Computed values

[r²SCAN+rVV10, against HSE06's band edges] ZB indium monoarsenide, point defect Pᵢ: position of the defect's donor level below E_CBM = 0.03 eV, depth ΔE of the deepest defect level from the closer of E_c and E_v = 0.03 eV
[r²SCANh] HfZr5N5 in C2/m: ΔH_f = -1.80 eV/atom
[r²SCAN+U] monoclinic Cu16 Fe1 O32 Y7 in C2: theoretical electronic band gap = 0.38 eV
[r2SCAN meta-GGA] stillwellite-type LaSiBO₅ in P3₁: density = 4.64 g/cc, energy above the convex hull of competing phases = -26 meV atom⁻¹, cohesive energy per atom = 6.87 eV/atom